DFT results

pyrochlore Lu2V2O7 [Fd-3m]; r2SCAN+U; energy of formation -3.2 eV/atom
RuGe0.625Si0.375 [P213, no. 198], random alloy; r²SCAN; energy of formation -0.4 eV/atom